Calculated properties

crystal & symmetry & method & ΔE(VB1–VB2) [eV] \\
\hline
C4H8Br2CdN8 & P21/c & r²SCAN+rVV10 & 0.00 \\